DFT results

| crystal | space group | method | ΔE_mix vs. I4/mmm Sc₄MoAl₃ and I4/mmm Ti₄MoAl₃ [meV atom⁻¹] |
|---|---|---|---|
| Al₃MoSc₂Ti₂ | F222, No. 22 | DFT-PBEsol | 14.35 |